Simulation summary

Task: estimate the r²SCAN+rVV10 result for Cr-doped m-ZrO2 (P21/c), 12.5 cat% Cr, with 3.12% compensating O vacancies (no applied stress, one SQS realization with cell contents Zr28Cr4O62).
Answer: average Bader charge of Cr 1.86 e, average Bader charge of Zr 2.67 e and average Bader charge of O -1.33 e